DFT results

Formula  Space group  Method  Remark  Mixing energy relative to Bi and Sb in the R-3m structure [meV/atom]
BiSb  R3m  DFT (LDA)  doubtful: it includes the strain energy of another functional's geometry  0.397